Calculated properties

According to LAK on r2SCAN geometries, an O atom (bonded to 2 In and 2 Zn; 3.86 Å from the defect) at an O vacancy (charge 0; the missing O was bonded to 4 Zn; nearest metals Zn at 1.7 Å, Zn at 1.9 Å, Zn at 1.9 Å, Zn at 3.0 Å and In at 3.4 Å) in amorphous phase of In-Ga-Zn-O with 1:1:4 cation stoichiometry (remark: such values missed their lab check; a learned potential made the glass) has a ¹⁷O quadrupole coupling constant (C_Q) of -2.61 MHz.
At the harmonic transition-state theory on r2SCAN+rVV10//rev-vdW-DF2 level, CCHCHCHCCHO* → CCCHCHCCHO* + H* on Mo(111) (remark: the same calculation in rev-vdW-DF2 missed its lab check on barriers) shows a decadic logarithm of the forward rate coefficient in s⁻¹ at 200 °C of 11.5, a decadic logarithm of the forward rate coefficient in s⁻¹ at 300 °C of 11.8, a decadic logarithm of the forward rate coefficient in s⁻¹ at 400 °C of 12.0 and a log₁₀(k_−1/s⁻¹), reverse step, per site with θ = 1 for each reacting adsorbate, T = 300 °C of 4.2.
According to transition-state theory on PBEsol with r2SCAN+rVV10's prefactor, a single Co adatom on Cu(111) with Si in a quarter of its top layer (remark: not checked against measurements; the added element's arrangement is assumed; the prefactor is assumed, and may be tenfold off) has an atomic exchange rate per path, adatom with surface atom, at 25 °C of 0.00013 s⁻¹, an atomic exchange rate per path, adatom with surface atom, at 100 °C of 0.24 s⁻¹, an atomic exchange rate per path, adatom with surface atom, at 250 °C of 1400 s⁻¹ and an atomic exchange rate per path, adatom with surface atom, at 400 °C of 170000 s⁻¹.
According to DFT-LDA, antiparallel bilayer ZrSe2 halfway between the AbC AcB and AbC BaC stackings (under a vertical pressure of 2 GPa, sites lettered from the bottom, anions in capitals) (remark: not checked against measurements; rough, as the gap is nearly or fully closed) has an energy (enthalpy) measured from the AbC AcB registry of 23.28 meV per unit cell and an interlayer gap Δz between the interfacial atomic planes of 2.812 Å.
According to r2SCAN ΔSCF on r2SCAN+rVV10 geometries, a C atom (in C2H4O; bonded to H, O and C, and to C of the surface) of reacted MeCHO (turned into C3H7O (with CH3 from the slab, on Si)) on amorphous SiO2 with 4.1 Si-CH3 per nm² (coverage 0.69 per nm²) (remark: its lab check passed, but had no case like this; one small patch, and a learned potential made the glass; other products may be lower) has a C 1s core-level binding energy (CLBE, from the surface's pre-adsorption vacuum level, aligned to one measured peak) of 291.25 eV.
At the PBEsol on HSE06 geometries level, Al on Ti's site in rutile TiO2 (P42/mnm) (charge 0, spin 1/2, about C1 symmetry, nucleus: O with 1 Al at 1.95 Å and 2 Ti at 2.16 to 2.17 Å, with the most spin) shows an isotropic hyperfine interaction with the oxygen-17 nucleus of -22.0 MHz, a ¹⁷O dipolar hyperfine coupling T (A∥ = a_iso + 2T) of -80.3 MHz, a ¹⁷O quadrupolar coupling constant CQ of -7.32 MHz and a N↑ − N↓ in the atom's Voronoi cell of 0.554 electrons.
According to LDA on r2SCAN+rVV10 geometries, the Zr(0001)/w-Al0.75Sc0.25N(0001)/Zr(0001) junction in short circuit (8 cation planes thick, ordered alloy with zigzag chains of the rarer cation, hcp Zr strained to fit the film, single domain) (remark: not checked against measurements; an interface reacted) has a through-thickness electric field in the film (positive along P, negative against it) of 4.6 MV/cm.
At the LAK on r2SCAN geometries level, an O atom (bonded to 3 In at 2.05 to 2.34 Å) in amorphous In-Zn-O with In:Zn = 2:1 (defect-free, quenched sample 1) (remark: such values missed their lab check; a learned potential made the glass) shows a ¹⁷O quadrupole coupling constant (C_Q) of -3.94 MHz.
At the r2SCAN-D4//ωB97X-D3(BJ) level, gaseous [AlMe2Cl]2 (name: chlorodimethylaluminium dimer) shows an IE_ad of 8.62 eV.
According to HSE06 hybrid DFT, Zn on Sb's site in rhombohedral Sb2Te3 (R-3m) (remark: this method missed its lab check) has a highest stable charge q of 0.00 e and a lowest stable net charge of -1 e.
At the r2SCAN meta-GGA level, B on Si's site next to C on N's site in β-Si3N4 (P63/m) (charge +2, C1 symmetry, atom: the defect's B, with 3 N as neighbours) shows a largest eigenvalue of the on-site force-constant matrix (all other atoms held fixed) of 39.9 eV/Å², a second-largest eigenvalue of the single-atom Hessian (all other atoms frozen) of 33.6 eV/Å² and a smallest eigenvalue of the on-site force-constant matrix with all other atoms held fixed of 14.2 eV/Å².
At the r2SCAN+rVV10 level, the reaction Y* + 3 F* + SiCl4(g) → Y vacancy + YF2Cl(g) + SiFCl3(g) at a top Y atom (originally bonded to 8 F) on YF3(010) facet (1.66 nm² cell) (remark: this method missed its lab check on which materials etch) shows an overall reaction energy, normalized per atom removed of 6.02 eV.
At the LAK on r2SCAN geometries level, a Zn atom (bonded to 3 O and 1 H; to 4 O without the defect; 1.81 Å from the defect) at an O vacancy holding one H (charge +1; as H on metal; the missing O was bonded to 4 Zn; nearest metals Zn at 2.0 Å, Zn at 2.1 Å, Zn at 2.2 Å, Zn at 2.6 Å and Zn at 3.6 Å) in amorphous In-Zn-O with In:Zn = 1:5 (remark: such values missed their lab check; a learned potential made the glass; includes a lasting rearrangement of the glass) shows a ⁶⁷Zn NMR quadrupolar coupling parameter C_Q of -25.8 MHz.
According to LC-ωPBE-D3(BJ)/SMD//B3LYP-D4, the aqueous cleavage of the Ge-Si bond of GeH(SiH3)(OH)-SiH3 (a cluster model of SiGe) by water (3 further explicit waters, in pure water, direct path with no adduct) (remark: this method missed its lab check; the change with temperature is unreliable; ωB97M-V's barriers for Ge and SiGe are far above those from measured etch rates) has a log10 of the per-bond transition state theory rate in s⁻¹ at 80 °C in pure H2O of -14.6 and a log10 of the per-bond transition state theory rate in s⁻¹ at 160 °C in pure H2O of -11.0.
At the ωB97M-V//ωB97X-D3(BJ) level, the gas-phase dissociation YCl2(NEtMe)⁻ → YCl2 + NEtMe⁻ (remark: not checked against measurements) shows a 0 K dissociation energy of 4.16 eV.
At the rev-vdW-DF2 level, the reaction Si(CH3)2(OC(CH3)(CHC(CH3)(O)))* → acac* + Si(CH3)2* on Co(0001) (acac: acetylacetonate) shows an O-Si bond length in the transition state (breaking bond) of 2.63 Å, an imaginary frequency of the transition state (magnitude, rigid slab) of 84 cm⁻¹, a Bader charge on the adsorbate in the transition state (net) of -0.82 e and a ZPE correction to the forward barrier of -0.08 eV.
According to RPBE//rev-vdW-DF2, MoBr* dissociation into Mo* and Br* on O-precovered, Si-terminated tetragonal MoSi2(112) (12.1 O/nm²) (1.24 nm² cell) (remark: the surface itself rearranges; the layer rearranges into a higher form than its reference, and a lower one may exist; an adsorbed atom has sunk below the surface; the layer has a lower arrangement that the search missed; may include a further rebuilding of the surface) has a reverse Ea relative to isolated adsorbed products of 0.54 eV.
According to scalar-relativistic r2SCAN, the S + Sr system (two neutral atoms in free space) (lowest electronic state found) has a HOMO eigenvalue at an interatomic distance of 0.2 Å of -5.77 eV, a HOMO eigenvalue at an interatomic distance of 0.25 Å of -6.62 eV, a HOMO eigenvalue at an interatomic distance of 0.3 Å of -6.70 eV, a HOMO eigenvalue at an interatomic distance of 0.35 Å of -5.44 eV, a HOMO eigenvalue at an interatomic distance of 0.4 Å of -4.59 eV and a HOMO eigenvalue at an interatomic distance of 0.45 Å of -3.91 eV.
At the scalar-relativistic r2SCAN level, the Sr + Ir system (two neutral atoms in free space) (lowest electronic state found, spin-unrestricted) shows a Nα − Nβ at R = 0.8 Å of 1, a Nα − Nβ at R = 0.9 Å of 1, a Nα − Nβ at R = 1 Å of 1, a Nα − Nβ at R = 1.1 Å of 1, a Nα − Nβ at R = 1.2 Å of 1 and a Nα − Nβ at R = 1.3 Å of 1.
According to r2SCAN+rVV10//rev-vdW-DF2, CO adsorbed on Co/Si-terminated CoSi2(110) (1.21 nm² cell) (remark: not checked against measurements) has an adsorption energy per adsorbate averaged over the adlayer, 0.8 per square nanometre, negative if bound of -1.85 eV, an adsorption energy per adsorbate averaged over the adlayer, 3.3 per square nanometre, negative if bound of -1.91 eV, an adsorption energy per adsorbate averaged over the adlayer, 4.9 per square nanometre, negative if bound of -1.95 eV, an adsorption energy per adsorbate averaged over the adlayer, 5.8 per square nanometre, negative if bound of -1.83 eV, an adsorption energy per adsorbate averaged over the adlayer, 6.6 per square nanometre, negative if bound of -1.74 eV and an adsorption energy per adsorbate averaged over the adlayer, 8.2 per square nanometre, negative if bound of -1.61 eV.
According to r2SCAN+rVV10, polar orthorhombic (Pca21) ZrO2 with Mo on 12.5% of the cation sites and compensating vacancies on 6.25% of the cation sites (stress-free, one quasi-random Zr26Mo4O64 cell, single domain, axis 1 the long one and 3 along the polarization as counted from fluorite) (remark: not checked against measurements; uncertain, as one strain is very soft; functionals disagree widely) has a piezoelectric coefficient d33 of -1.9 pm/V.
At the HSE06 hybrid DFT level, carbon in an interstitial position (C_{i}) in AlN (net spin 0 μB at charge +2 and 1 μB at charge +1, in a metastable form at charge +2) (remark: such energies were too low in their lab check) shows a vertical emission energy for radiative electron capture at charge state +2 of 1.99 eV, a Franck-Condon photoionization energy for electron release from charge +1 of 4.86 eV, a vertical luminescence energy for valence-band hole capture, initial defect charge +1 of 0.73 eV and a vertical excitation energy from the VBM to the defect level, initial charge state +2 of 3.60 eV.
According to HISS, a Si dangling bond (backed by two Si and one O) with B in place of the Si near the interface of HfO2 on Si(001) (0.6 Å into the Si from interface 2, the lower (001) face of Si against HfO2) (remark: one site in one model; not checked against measurements) has a passivation reaction energy (negative if exothermic) exchanging atoms with α-rhombohedral B and Si (Fermi level at mid-gap of Si) of -0.38 eV.
At the r2SCAN-D4//ωB97X-D3(BJ) level, gaseous Sn(NH2)3 (name: triamidotin) (remark: not checked against measurements; a structure keeps a stray imaginary mode) shows an IE_ad of 6.79 eV.